DFT results

Calculations on a neutral H interstitial in rock-salt RbH (Fm-3m) (32-atom cell) with GGA-PBEsol yield a largest shift of a host atom of 1.244 Å.

With GGA-PBE, we obtain for a neutral K(i) center in trigonal K2PdC2 (P-3m1, #164) (supercell of 30 atoms) a largest shift of a host atom of 0.682 Å.

Calculations on a neutral H(i) center in hcp Hf (P6_3/mmc, #194) (supercell of 36 atoms) with GGA-PBEsol yield a largest shift of a host atom of 0.081 Å.

Calculations on a neutral Cu interstitial in Ce2O3 (P-3m1) (30-atom cell) with GGA-PBEsol yield a largest shift of a host atom of 0.100 Å.

Calculations on a neutral O(i) center in monoclinic GaAlO3 (Cm, #8) (supercell of 30 atoms) with GGA-PBEsol yield a largest shift of a host atom of 0.361 Å.

With r²SCAN, we obtain for a neutral Ca vacancy in SrCaAsI (Pmm2) (32-atom cell) a largest shift of a host atom of 2.508 Å.

Calculations on a neutral Y(i) center in monoclinic YNbO4 (P2/c, #13) (supercell of 24 atoms) with GGA-PBEsol yield a largest shift of a host atom of 0.248 Å.

With GGA-PBE, we obtain for a neutral O interstitial in GeSi7 (P-4m2) (under -3% of biaxial strain in the (001) plane, 32-atom cell) a largest shift of a host atom of 0.457 Å.

With r²SCAN, we obtain for a neutral Ga(i) center in beta-Ga2Se3 (supercell of 30 atoms) a largest shift of a host atom of 1.029 Å.

With PBE+D3(BJ), we obtain for a neutral Zr(i) center in trigonal ordered Hf0.5Zr0.5Se2 (P-3m1, #164) (supercell of 24 atoms) a largest shift of a host atom of 0.121 Å.

With GGA-PBEsol, we obtain for a neutral Va(O) center (site 3 of 3) in monoclinic ZnSiO3 (C2/m, #12) (supercell of 30 atoms) a largest shift of a host atom of 0.673 Å.

Calculations on a neutral Ag(i) center in hexagonal Ag3As (P6_3/mmc, #194) (supercell of 24 atoms) with r²SCAN yield a largest shift of a host atom of 0.729 Å.

With r²SCAN, we obtain for a neutral Si(i) center in cubic ordered Sn0.125Si0.375Ge0.5 (P-43m, #215) (supercell of 32 atoms) a largest shift of a host atom of 0.136 Å.

Calculations on a neutral C(i) center in trigonal TaNbN (P3m1, #156) (supercell of 27 atoms) with GGA-PBEsol yield a largest shift of a host atom of 0.177 Å.

Calculations on a neutral F(i) center in monoclinic Ca2Ti2MnO8 (C2/m, #12) (supercell of 26 atoms) with GGA-PBEsol yield a largest shift of a host atom of 0.369 Å.

With PBE+D3(BJ), we obtain for a neutral Ta interstitial in PdTaNbS6 (Cm) (27-atom cell) a largest shift of a host atom of 0.145 Å.

With r2SCAN+rVV10, we obtain for a neutral Sn interstitial in alpha-SnO (P4/nmm) (32-atom cell) a largest shift of a host atom of 0.950 Å.

With DFT-LDA, we obtain for a neutral Ga(i) center in rhombohedral GaBAsSb (R3m, #160) (supercell of 28 atoms) a largest shift of a host atom of 2.350 Å.

Calculations on a neutral C(i) center in trigonal ordered Sn0.2Si0.8C (P3m1, #156) (supercell of 30 atoms) with GGA-PBEsol yield a largest shift of a host atom of 0.615 Å.

Calculations on a neutral H interstitial in β-Si3N4 (P63/m) (28-atom cell) with GGA-PBEsol yield a largest shift of a host atom of 0.242 Å.

Calculations on a neutral Ge(i) center in cubic Ge3N4 (I-43d, #220) (supercell of 28 atoms) with GGA-PBEsol yield a largest shift of a host atom of 1.127 Å.

Calculations on a neutral Si(i) center in alpha-cristobalite SiO2 (supercell of 24 atoms) with DFT-LDA yield a largest shift of a host atom of 0.799 Å.

With r²SCAN, we obtain for a neutral O(i) center in trigonal Ge2PbC3 (P3m1, #156) (supercell of 24 atoms) a largest shift of a host atom of 0.404 Å.

With GGA-PBEsol, we obtain for a neutral N(i) center in WC-type TaN (supercell of 36 atoms) a largest shift of a host atom of 0.629 Å.